Simulation summary

PBEsol on HSE06 geometries gives interstitial O (charge 0; 6.4 Å into the amorphous InGa3Zn2O8 from the interface; nearest its centre are O at 0.0 Å, Ga at 1.9 Å and Zn at 2.0 Å) in a stack of amorphous Al2O3 film on amorphous InGa3Zn2O8 (remark: atoms' shifts narrowly missed their lab check; one small model of the interface; includes a wider rearrangement of the stack; atoms move off their sites) an initial-state Ga 2p binding-energy shift caused by the defect (one atom 1.9 Å from the defect's centre) of -0.03 eV, an initial-state Zn 2p binding-energy shift caused by the defect (one atom 2.0 Å from the defect's centre) of -0.07 eV, an initial-state In 3d binding-energy shift caused by the defect (one atom 2.2 Å from the defect's centre) of 0.10 eV, an initial-state In 3d binding-energy shift caused by the defect (one atom 2.4 Å from the defect's centre) of -0.02 eV, an initial-state O 1s binding-energy shift caused by the defect (one atom 2.7 Å from the defect's centre, the lower in value of 2 sorts there) of -0.09 eV and an initial-state O 1s binding-energy shift caused by the defect (one atom 2.7 Å from the defect's centre, the higher in value of 2 sorts there) of 0.11 eV. PBEsol on HSE06 geometries predicts that an N vacancy (charge 0; spin moment 1 μB; 6.2 Å into the GaN from the interface at the N face (000-1) of GaN; nearest its centre are Ga at 1.9 Å, Ga at 1.9 Å and Ga at 1.9 Å) in a stack of epitaxial Al0.25Ga0.75N constrained to the in-plane lattice of its GaN(0001) substrate (remark: atoms' shifts narrowly missed their lab check; one small model of the interface; the alloy is an ordered stand-in) has an initial-state Ga 2p binding-energy shift caused by the defect (mean over 4 atoms 1.9 Å from the defect's centre) of 0.36 eV, an initial-state N 1s binding-energy shift caused by the defect (mean over 5 atoms 3.1 Å from the defect's centre) of 0.15 eV, an initial-state N 1s binding-energy shift caused by the defect (mean over 6 atoms 3.2 Å from the defect's centre) of 0.02 eV, an initial-state Ga 2p binding-energy shift caused by the defect (one atom 3.2 Å from the defect's centre) of -0.01 eV and an initial-state N 1s binding-energy shift caused by the defect (one atom 3.3 Å from the defect's centre) of -0.02 eV.